Simulation summary

Compound; Symmetry; Case; Functional; Result
ScNb4Fe5; P4/mmm; [100] axis strained by +2.4%, remaining dimensions unchanged; GGA-PBEsol; "mean nearest-neighbor separation 2.624 Å; smallest first-neighbour distance of niobium 2.572 Å; first-shell Nb bond distance (max.) 2.649 Å"
Cu2Cr3SbSe8; R-3m; 120-degree spin ordering; GGA-PBEsol; mean nearest-neighbor separation 2.429 Å
In2Ga2P3Sb; Cm; biaxially strained by +3% in the (010) plane, cell otherwise fixed; GGA-PBEsol; "mean nearest-neighbor separation 2.517 Å; smallest first-neighbour distance of indium 2.538 Å; first-shell In bond distance (max.) 2.769 Å"
InAl3PSb3; R3m; lattice fixed to that of GaAl3PSb3; r²SCAN; "mean nearest-neighbor separation 2.542 Å; avg. NN distance at the In site (4 neighbors) 2.629 Å"
chalcopyrite CdSnP2; I-42d; +2% biaxial strain in the (100) plane, other dimensions held; HSE; "mean nearest-neighbor separation 2.564 Å; smallest first-neighbour distance of phosphorus 2.544 Å; first-shell P bond distance (max.) 2.621 Å"
RuCoAg2Al6; P3m1; lattice fixed to that of RuCoCu2Al6; r²SCAN; "mean nearest-neighbor separation 2.417 Å; avg. NN distance at the Ag site (11 neighbors) 2.650 Å"
lanthanum aluminate; Pm-3m; lattice fixed to that of LaTiO3; GGA-PBEsol; "mean nearest-neighbor separation 2.115 Å; avg. NN distance at the Al site (6 neighbors) 1.953 Å"
InMn2Rh3; P4/mmm; [001] axis strained by +1.6%, remaining dimensions unchanged; GGA-PBEsol; "mean nearest-neighbor separation 2.635 Å; smallest first-neighbour distance of indium 2.776 Å; first-shell In bond distance (max.) 3.205 Å"
KGeO; I4/mmm; on the lattice of RbGeO; r²SCAN; "mean nearest-neighbor separation 2.122 Å; avg. NN distance at the K site (5 neighbors) 2.879 Å"
AlLiF6; R-3; lattice fixed to that of AlAgF6; r²SCAN; "mean nearest-neighbor separation 1.774 Å; avg. NN distance at the Li site (6 neighbors) 1.856 Å"
Na2BiFeO4; P2/m; lattice fixed to that of Na2TlFeO4; r²SCAN; "mean nearest-neighbor separation 2.176 Å; avg. NN distance at the Bi site (6 neighbors) 2.307 Å"
PtPdNi5; Imm2; on the lattice of CoPdNi5; GGA-PBEsol; "mean nearest-neighbor separation 2.367 Å; avg. NN distance at the Pt site (12 neighbors) 2.586 Å"
La3NbO7; Cmcm; +3.6% shear, axes [001] and [100]; HSE; "mean nearest-neighbor separation 2.148 Å; smallest first-neighbour distance of oxygen 1.978 Å; first-shell O bond distance (max.) 2.455 Å"
V3S2Se4; P3m1; on the lattice of Mo3S2Se4; r²SCAN+D3(BJ); "mean nearest-neighbor separation 2.441 Å; avg. NN distance at the V site (6 neighbors) 2.441 Å"
rock-salt indium phosphide; Fm-3m; biaxially strained by -1.5% in the (001) plane, cell otherwise fixed; r²SCAN; "mean nearest-neighbor separation 2.707 Å; smallest first-neighbour distance of phosphorus 2.707 Å; first-shell P bond distance (max.) 2.748 Å"
Fe3In; P63/mmc; 120-degree spin ordering; GGA-PBEsol; mean nearest-neighbor separation 2.485 Å
Mn2FeGa3; P4/mmm; on the lattice of Mn2FeAl3; GGA-PBEsol; "mean nearest-neighbor separation 2.494 Å; avg. NN distance at the Ga site (14 neighbors) 2.678 Å"
In2PbFeCl6; R-3; -2.4% uniaxial strain along [11-20], other dimensions held; GGA-PBEsol; "mean nearest-neighbor separation 2.587 Å; smallest first-neighbour distance of indium 3.098 Å; first-shell In bond distance (max.) 3.226 Å"
lanthanum lutetium oxide; P3m1; [11-20] axis strained by +1.5%, remaining dimensions unchanged; GGA-PBEsol; "mean nearest-neighbor separation 2.275 Å; smallest first-neighbour distance of oxygen 2.140 Å; first-shell O bond distance (max.) 3.094 Å"
Ti2Ga; Cmcm; +4.5% shear, axes [001] and [100]; r²SCAN; "mean nearest-neighbor separation 2.712 Å; smallest first-neighbour distance of titanium 2.705 Å; first-shell Ti bond distance (max.) 3.035 Å"
CrCu5; Cmmm; lattice fixed to that of CrPt5; GGA-PBEsol; "mean nearest-neighbor separation 2.702 Å; avg. NN distance at the Cu site (12 neighbors) 2.738 Å"
MnFePt2Ni4; Pmm2; biaxially strained by +1.6% in the (001) plane, cell otherwise fixed; GGA-PBEsol; "mean nearest-neighbor separation 2.547 Å; smallest first-neighbour distance of nickel 2.513 Å; first-shell Ni bond distance (max.) 2.678 Å"
ScPt5As; P4/mmm; lattice fixed to that of ScPt5P; r²SCAN; "mean nearest-neighbor separation 2.575 Å; avg. NN distance at the As site (8 neighbors) 2.493 Å"
In2AlPAs2; Pm; [001] axis strained by +2%, remaining dimensions unchanged; r²SCAN; "mean nearest-neighbor separation 2.521 Å; smallest first-neighbour distance of aluminum 2.389 Å; first-shell Al bond distance (max.) 2.567 Å"
C16H8Se3; P212121; lattice fixed to that of C16H8S3; r²SCAN+D3(BJ); "mean nearest-neighbor separation 1.258 Å; avg. NN distance at the Se site (2 neighbors) 1.863 Å"
oxammite (C2H10N2O5); -; biaxially strained by +2.4% in the (100) plane, cell otherwise fixed; HSE06+D3; "mean nearest-neighbor separation 1.096 Å; smallest first-neighbour distance of hydrogen 0.983 Å; first-shell H bond distance (max.) 1.037 Å"
CsAlAsH; P3m1; biaxially strained by +2.4% in the (0001) plane, cell otherwise fixed; HSE; "mean nearest-neighbor separation 2.177 Å; smallest first-neighbour distance of arsenic 2.553 Å; first-shell As bond distance (max.) 2.553 Å"
tetragonal SrHfO3; I4/mcm; +1.5% uniaxial strain along [110], other dimensions held; HSE; "mean nearest-neighbor separation 2.185 Å; smallest first-neighbour distance of hafnium 2.064 Å; first-shell Hf bond distance (max.) 2.093 Å"
YTeCl; -; 2D sheet, lattice fixed to that of BiTeCl; r²SCAN; "mean nearest-neighbor separation 2.919 Å; height difference Δz between the highest and lowest atoms 3.147 Å; avg. NN distance at the Y site (6 neighbors) 2.931 Å"
TaMoCo5Pt; P4/mmm; lattice fixed to that of TaMoCo5Ni; r²SCAN; "mean nearest-neighbor separation 2.491 Å; avg. NN distance at the Pt site (12 neighbors) 2.579 Å"
rhombohedral BiFeO3; R3c; +1.8% shear strain between [1-100] and [11-20]; HSE; "mean nearest-neighbor separation 2.000 Å; smallest first-neighbour distance of iron 1.941 Å; first-shell Fe bond distance (max.) 2.149 Å"
Al5NPAs3; Imm2; lattice fixed to that of Ga5NPAs3; HSE; "mean nearest-neighbor separation 2.307 Å; mean distance between the Al site and its first-shell neighbors 2.328 Å"